Simulation summary

We ran HSE12s on B2SbAs (Cm) and found that its calculated min. direct gap is 1.215 eV and its hole effective mass (harmonic mean over directions) is 0.280 m_0.
When PuO2 (I41/amd) is calculated with HSE06, the total magnetic moment per atom is 1.33 μB per atom.
When InSbS2 (P4/mmm) is calculated with GAM, the elastic modulus C12 is 28.68 GPa, the elastic modulus C44 is 18.72 GPa and the longitudinal sound velocity v_l (polycrystalline) is 3.602 km s⁻¹.
When HfAu4Ag (C2/m) is calculated with HSE06, the average volume per atom is 18.2 Å³ per atom.
When MgAl2Se2Te2 (C2) is calculated with r2SCAN, the Debye temperature (elastic) is 234.8 K.
When InAl3STe5 (Cm) is calculated with rVV10, the softest optical mode frequency at q = 0 (negative if unstable) is 27.13 1/cm.
We ran r²SCAN+rVV10 on R-phase NiTi (P-3) and found that its calculated VBM–CBM gap is 0.00 eV. As measured, NiTi (austenite, Pm-3m) has a band gap of 0 eV (metallic, no gap).
When YScGe (I4/mmm) is calculated with PET-OMat-S (machine-learned potential), the softest optical mode frequency at q = 0 (negative if unstable) is 94.18 1/cm.
When SnGe3Se3Te (Amm2) (-1% biaxial strain in the (100) plane) is calculated with r2SCAN, the calculated VBM–CBM gap is 0.39 eV.
We ran BEEF-vdW on Ti3Ru2NiGa2Al (Amm2) and found that its mean density of states in a window of roughly ±0.2 eV centred on E_F is 0.723 states/eV per atom.
We ran PBEsol+SOC on TaMn2AlB4 (Pmmm) and found that its mean density of states in a window of roughly ±0.2 eV centred on E_F is 0.537 states/eV per atom, its largest local spin magnetic moment μ_spin is 1.179 μ_B and its maximum magnitude of the site-projected orbital moment is 0.006 μ_B.
We ran PBEsol on Mo3Pt3Co2 (Pmm2) (at the lattice parameters of Mo3Ru3Co2) and found that its mean density of states in a window of roughly ±0.2 eV centred on E_F is 0.964 states/eV per atom, its spin polarization P close to the Fermi level is -10.05 % and its largest local spin magnetic moment μ_spin is 1.247 μ_B.
When Pb2GeO4 (I4/mmm) is calculated with HSE06, the calculated VBM–CBM gap is 2.45 eV.
We ran PET-OMAD-S (machine-learned potential) on RbCl3 (R-3m) (remark: without LO-TO splitting) and found that its highest phonon wavenumber at q = 0 (without LO–TO splitting) is 269 1/cm.
We ran r²SCAN+rVV10 on Au3Sn (I4/mmm) and found that its R(589 nm) is 75.86 %, its n at 589 nm is 2.017, its 589 nm extinction coefficient is 4.931, its n at 193 nm is 1.289 and its 193 nm extinction coefficient is 1.834.
When Ba3NiN2O (P4/mmm) is calculated with SevenNet-l3i5 (machine-learned potential), the Hill-averaged shear modulus G_H is 21.79 GPa, the Young's modulus (Voigt–Reuss–Hill average) is 57.94 GPa, the elastic modulus C11 is 86.60 GPa, the elastic modulus C12 is 42.10 GPa, the elastic modulus C13 is 37.71 GPa and the elastic modulus C33 is 103.2 GPa.